First-principles data

crystal  case  method  remark  thermodynamic energy threshold E_thr at 0 K [eV]
the gas-phase dissociative ionization e⁻ + PdCl2(cod) → PdCl(cod) + Cl⁺ + 2 e⁻  cod: 1,5-cyclooctadiene  r²SCAN-D4//ωB97X-D3(BJ)  not checked against measurements  16.15
gas-phase dissociative electron attachment e⁻ + La(NEtMe)2(OH) → La(NEtMe)2⁻ + OH  -  ωB97M-V//ωB97X-D3(BJ)  not checked against measurements  4.73
gas-phase ion-pair formation e⁻ + TeH(NEt2) → TeH⁻ + NEt2⁺ (rearranged) + e⁻  -  CCSD(T)//ωB97X-D3(BJ)  not checked against measurements  4.79
the gas-phase ion-pair formation e⁻ + MgCp(SiMe3) → Mg(SiMe3)⁺ + Cp⁻ + e⁻  -  B2GP-PLYP-D3(BJ)//ωB97X-D3(BJ)  not checked against measurements  7.52
the gas-phase dissociative ionization e⁻ + ZrCl3(NiPr2) → ZrCl2(NiPr2) + Cl⁺ + 2 e⁻  -  PBE0-D3(BJ)//ωB97X-D3(BJ)  not checked against measurements  18.04
the gas-phase ion-pair formation e⁻ + PH(NEtMe)2 → P(NEtMe)2⁺ + H⁻ + e⁻  -  r²SCAN-D4//ωB97X-D3(BJ)  not checked against measurements  7.76
gas-phase dissociative ionization e⁻ + La(NH2)(NMe2)2 → La(NMe2)2⁺ + NH2 + 2 e⁻  -  CCSD(T)//ωB97X-D3(BJ)  not checked against measurements  8.55
gas-phase dissociative ionization e⁻ + SeH(OSiMe3) → SeH + OSiMe3⁺ (rearranged) + 2 e⁻  -  B2GP-PLYP-D3(BJ)//ωB97X-D3(BJ)  not checked against measurements  8.61
the gas-phase dissociative ionization e⁻ + TiCpF2 → TiCpF + F⁺ + 2 e⁻  -  CCSD(T)//ωB97X-D3(BJ)  not checked against measurements  23.59
gas-phase ion-pair formation e⁻ + Pt(vtms)(CO)2 → Pt(vtms)(CO)⁻ + CO⁺ + e⁻  vtms: vinyltrimethylsilane  PBE0-D3(BJ)//ωB97X-D3(BJ)  not checked against measurements  14.48
gas-phase dissociative ionization e⁻ + Ta(NtBu)(OH) → Ta(NtBu)⁺ + OH + 2 e⁻  -  CCSD(T)//ωB97X-D3(BJ)  not checked against measurements; a ground state's spin is unsure  12.09
gas-phase dissociative electron attachment e⁻ + AsMe2(tBu) → AsMe(tBu)⁻ + CH3  -  ωB97M-V//ωB97X-D3(BJ)  not checked against measurements  1.92
gas-phase ion-pair formation e⁻ + SiF3(hmds) → SiF2(hmds)⁺ (rearranged) + F⁻ + e⁻  hmds: bis(trimethylsilyl)amido  ωB97M-V//ωB97X-D3(BJ)  not checked against measurements  8.99
gas-phase ion-pair formation e⁻ + YPhCl2 → YPhCl⁺ + Cl⁻ + e⁻  -  r²SCAN-D4//ωB97X-D3(BJ)  not checked against measurements  7.52
the gas-phase ion-pair formation e⁻ + CoEt(CO)4 → CoEt(CO)3⁻ (rearranged) + CO⁺ + e⁻  -  ωB97M-V//ωB97X-D3(BJ)  not checked against measurements; the double hybrid and the other functionals disagree  13.85
gas-phase ion-pair formation e⁻ + BMe2(hfac) → BMe2⁺ + hfac⁻ + e⁻  hfac: hexafluoroacetylacetonato  r²SCAN-D4//ωB97X-D3(BJ)  not checked against measurements  7.50
gas-phase ion-pair formation e⁻ + Mo(NtBu)2(NMe2) → Mo(NtBu)2⁻ + NMe2⁺ (rearranged) + e⁻  -  B2GP-PLYP-D3(BJ)//ωB97X-D3(BJ)  not checked against measurements  8.46
gas-phase dissociative electron attachment e⁻ + RuH(iPr-amd)(CO)2 → RuH(CO)2⁻ + iPr-amd  iPr-amd: N,N'-diisopropylacetamidinato  PBE0-D3(BJ)//ωB97X-D3(BJ)  not checked against measurements  2.51
gas-phase dissociative ionization e⁻ + MgCl(NEtMe) → Mg(NEtMe) + Cl⁺ + 2 e⁻  -  r²SCAN-D4//ωB97X-D3(BJ)  not checked against measurements  17.84
gas-phase dissociative ionization e⁻ + RhH(chd) → Rh(chd)⁺ + H + 2 e⁻  chd: 1,3-cyclohexadiene  CCSD(T)//ωB97X-D3(BJ)  not checked against measurements; some of this molecule's thresholds have a large triples correction  8.82
the gas-phase dissociative electron attachment e⁻ + InCl2(NEtMe) → InCl2 + NEtMe⁻  -  CCSD(T)//ωB97X-D3(BJ)  not checked against measurements  1.87
gas-phase dissociative electron attachment e⁻ + V(tBu)Cl3 → V(tBu)Cl2 + Cl⁻  -  ωB97M-V//ωB97X-D3(BJ)  not checked against measurements  -0.26
the gas-phase ion-pair formation e⁻ + Co(CO)2(NO)(py) → Co(CO)(NO)(py)⁻ + CO⁺ + e⁻  py: pyridine  PBE0-D3(BJ)//ωB97X-D3(BJ)  not checked against measurements; the double hybrid and the other functionals disagree  14.18
the gas-phase dissociative electron attachment e⁻ + TaF4(OH) → TaF3(OH)⁻ + F  -  CCSD(T)//ωB97X-D3(BJ)  not checked against measurements  4.38